Computed values

Crystal  Symmetry  System  Theory  Remark  Energy of formation [eV]
Al8 La3 Sr1  Cm, no. 8  neutral La monovacancy (V<sub>La</sub>) (next to 12 Al, 1 La and 3 Sr), supercell size: 36 atoms, reference: pure elements  r²SCAN+SOC  doubtful: it includes the strain energy of another functional's geometry  2.17